* transition state for diffusion of H into the stepped Ir(211) surface, 1.4 H atoms/nm², between its most stable site up to 2.15 Å deep and that 2.15 to 4.3 Å deep: rev-vdW-DF2 smaller of the two hydrogen normal-mode frequencies transverse to the reaction path with the host immobilized 1532 cm-1, upper transverse-mode frequency of hydrogen in the rigid-lattice approximation 1602 cm-1
* subsurface H interstitial in Mo(110), 1.8 H atoms/nm², most stable site 2.15 to 4.3 Å deep: rev-vdW-DF2 wavenumber ν̃ of the lowest of three localised hydrogen vibrations in a static lattice 1038 cm-1, middle of the three vibrational frequencies of H (host atoms fixed) 1471 cm-1, highest of the three H normal-mode frequencies in a rigid host 1502 cm-1
* H in-diffusion saddle point for the Si termination of IrSi(011), axes b < a < c, 1.3 H atoms/nm², between its most stable site up to 2.15 Å deep and that 2.15 to 4.3 Å deep: rev-vdW-DF2 (remark: a whole plane shifted sideways, so it may depend on the slab's size) smaller of the two hydrogen normal-mode frequencies transverse to the reaction path with the host immobilized 869 cm-1, upper transverse-mode frequency of hydrogen in the rigid-lattice approximation 1812 cm-1
* atomic H on the Si-terminated tetragonal WSi2(112) surface, the most weakly bound atom of an adsorbed layer of 9.7 H atoms/nm² (8 per cell), with the others left on the surface, most stable site: rev-vdW-DF2 wavenumber ν̃ of the lowest of three localised hydrogen vibrations in a static lattice 452 cm-1, middle of the three vibrational frequencies of H (host atoms fixed) 567 cm-1, highest of the three H normal-mode frequencies in a rigid host 1840 cm-1
* H/IrAl(110) (Al–Ir-terminated surface), 2.0 H atoms/nm², most stable site: rev-vdW-DF2 wavenumber ν̃ of the lowest of three localised hydrogen vibrations in a static lattice 230 cm-1, middle of the three vibrational frequencies of H (host atoms fixed) 514 cm-1, highest of the three H normal-mode frequencies in a rigid host 2052 cm-1
* subsurface H interstitial in Pd(100), 1.6 H atoms/nm², most stable site 2.15 to 4.3 Å deep: rev-vdW-DF2 wavenumber ν̃ of the lowest of three localised hydrogen vibrations in a static lattice 313 cm-1, middle of the three vibrational frequencies of H (host atoms fixed) 331 cm-1, highest of the three H normal-mode frequencies in a rigid host 334 cm-1
* transition state of hydrogen in-diffusion at the (111) surface of aluminum, 2.0 H atoms/nm², between its most stable site on the surface and that up to 2.15 Å deep: rev-vdW-DF2 smaller of the two hydrogen normal-mode frequencies transverse to the reaction path with the host immobilized 459 cm-1, upper transverse-mode frequency of hydrogen in the rigid-lattice approximation 739 cm-1
* transition state for diffusion of H into the Ni-terminated δ-Ni2Si(100) surface, axes b < a < c, 1.9 H atoms/nm², between its most stable site on the surface and that up to 2.15 Å deep: rev-vdW-DF2 smaller of the two hydrogen normal-mode frequencies transverse to the reaction path with the host immobilized 1031 cm-1, upper transverse-mode frequency of hydrogen in the rigid-lattice approximation 1094 cm-1
* subsurface interstitial H under the Si-terminated C54-TiSi2(111) surface, axes a < b < c, the most weakly bound atom of an adsorbed layer of 10.3 H atoms/nm² (7 per cell), with the others left on the surface, most stable site 2.15 to 4.3 Å deep: rev-vdW-DF2 (remark: the clean surface is partly reconstructed; the layer reconstructs the surface, and other reconstructions may be lower) wavenumber ν̃ of the lowest of three localised hydrogen vibrations in a static lattice 781 cm-1, middle of the three vibrational frequencies of H (host atoms fixed) 977 cm-1, highest of the three H normal-mode frequencies in a rigid host 1475 cm-1
* TS for H penetration into the Al/Ni-terminated NiAl(110) surface, the most weakly bound atom of an adsorbed layer of 10.0 H atoms/nm² (7 per cell), with the others left on the surface, between its most stable site on the surface and that up to 2.15 Å deep: rev-vdW-DF2 smaller of the two hydrogen normal-mode frequencies transverse to the reaction path with the host immobilized 1303 cm-1, upper transverse-mode frequency of hydrogen in the rigid-lattice approximation 1430 cm-1
* the transition state for diffusion of H into the Al-terminated Al3Ta(110) surface, the most weakly bound atom of an adsorbed layer of 10.0 H atoms/nm² (7 per cell), with the others left on the surface, between its most stable site on the surface and that up to 2.15 Å deep: rev-vdW-DF2 smaller of the two hydrogen normal-mode frequencies transverse to the reaction path with the host immobilized 809 cm-1, upper transverse-mode frequency of hydrogen in the rigid-lattice approximation 1832 cm-1
* H in-diffusion saddle point for the Si termination of CoSi2(111), the most weakly bound atom of an adsorbed layer of 10.1 H atoms/nm² (5 per cell), with the others left on the surface, between its most stable site on the surface and that up to 2.58 Å deep: rev-vdW-DF2 (remark: rough, as the saddle is mainly a motion of other atoms; the saddle leads to a state with another adatom moved) smaller of the two hydrogen normal-mode frequencies transverse to the reaction path with the host immobilized 671 cm-1, upper transverse-mode frequency of hydrogen in the rigid-lattice approximation 1841 cm-1
* the transition state for diffusion of H into the ferromagnetic Ni(111) surface, 2.1 H atoms/nm², between its most stable site on the surface and that up to 2.15 Å deep: rev-vdW-DF2 smaller of the two hydrogen normal-mode frequencies transverse to the reaction path with the host immobilized 1568 cm-1, upper transverse-mode frequency of hydrogen in the rigid-lattice approximation 1577 cm-1
* H* on Si-terminated TaSi2(10-12), 1.0 H atoms/nm², most stable site: rev-vdW-DF2 wavenumber ν̃ of the lowest of three localised hydrogen vibrations in a static lattice 536 cm-1, middle of the three vibrational frequencies of H (host atoms fixed) 1003 cm-1, highest of the three H normal-mode frequencies in a rigid host 1368 cm-1
* subsurface interstitial H under the ferromagnetic Co(0001) surface, 2.1 H atoms/nm², most stable site 2.15 to 4.3 Å deep: rev-vdW-DF2 wavenumber ν̃ of the lowest of three localised hydrogen vibrations in a static lattice 922 cm-1, middle of the three vibrational frequencies of H (host atoms fixed) 956 cm-1, highest of the three H normal-mode frequencies in a rigid host 962 cm-1
* subsurface interstitial H under the stepped Ru(10-15) surface, 1.0 H atoms/nm², most stable site 2.15 to 4.3 Å deep: rev-vdW-DF2 wavenumber ν̃ of the lowest of three localised hydrogen vibrations in a static lattice 825 cm-1, middle of the three vibrational frequencies of H (host atoms fixed) 915 cm-1, highest of the three H normal-mode frequencies in a rigid host 933 cm-1
* the transition state for diffusion of H into the Al-terminated RuAl(100) surface, 1.4 H atoms/nm², between its most stable site up to 2.15 Å deep and that 2.15 to 4.3 Å deep: rev-vdW-DF2 smaller of the two hydrogen normal-mode frequencies transverse to the reaction path with the host immobilized 1427 cm-1, upper transverse-mode frequency of hydrogen in the rigid-lattice approximation 1540 cm-1
* subsurface H interstitial in W(110), the most weakly bound atom of an adsorbed layer of 15.8 H atoms/nm² (9 per cell), with the others left on the surface, most stable site up to 2.15 Å deep: rev-vdW-DF2 (remark: metastable, as a structure with another adatom moved lies lower) wavenumber ν̃ of the lowest of three localised hydrogen vibrations in a static lattice 1079 cm-1, middle of the three vibrational frequencies of H (host atoms fixed) 1186 cm-1, highest of the three H normal-mode frequencies in a rigid host 1557 cm-1
* the transition state for diffusion of H into the Al/Sc-terminated Al3Sc(111) surface, 1.1 H atoms/nm², between its most stable site on the surface and that up to 2.15 Å deep: rev-vdW-DF2 smaller of the two hydrogen normal-mode frequencies transverse to the reaction path with the host immobilized 846 cm-1, upper transverse-mode frequency of hydrogen in the rigid-lattice approximation 1230 cm-1
* TS for H penetration into the Ni/Si-terminated NiSi(111) surface, axes b < a < c, the most weakly bound atom of an adsorbed layer of 10.4 H atoms/nm² (8 per cell), with the others left on the surface, between its most stable site on the surface and that up to 2.15 Å deep: rev-vdW-DF2 smaller of the two hydrogen normal-mode frequencies transverse to the reaction path with the host immobilized 978 cm-1, upper transverse-mode frequency of hydrogen in the rigid-lattice approximation 1418 cm-1
* subsurface interstitial H under the Si-terminated MnP-type RhSi(011) surface, axes b < a < c, 1.3 H atoms/nm², most stable site up to 2.15 Å deep: rev-vdW-DF2 wavenumber ν̃ of the lowest of three localised hydrogen vibrations in a static lattice 746 cm-1, middle of the three vibrational frequencies of H (host atoms fixed) 831 cm-1, highest of the three H normal-mode frequencies in a rigid host 900 cm-1
* subsurface H interstitial in CoSi(100) (Co/Si termination), 1.3 H atoms/nm², most stable site up to 2.15 Å deep: rev-vdW-DF2 wavenumber ν̃ of the lowest of three localised hydrogen vibrations in a static lattice 860 cm-1, middle of the three vibrational frequencies of H (host atoms fixed) 1091 cm-1, highest of the three H normal-mode frequencies in a rigid host 1378 cm-1
* transition state for diffusion of H into the Si-terminated tetragonal MoSi2(112) surface, 1.2 H atoms/nm², between its most stable site on the surface and that up to 2.15 Å deep: rev-vdW-DF2 smaller of the two hydrogen normal-mode frequencies transverse to the reaction path with the host immobilized 623 cm-1, upper transverse-mode frequency of hydrogen in the rigid-lattice approximation 1884 cm-1
* H* on Si-terminated NiSi2(111), the most weakly bound atom of an adsorbed layer of 9.8 H atoms/nm² (5 per cell), with the others left on the surface, most stable site: rev-vdW-DF2 wavenumber ν̃ of the lowest of three localised hydrogen vibrations in a static lattice 476 cm-1, middle of the three vibrational frequencies of H (host atoms fixed) 654 cm-1, highest of the three H normal-mode frequencies in a rigid host 1744 cm-1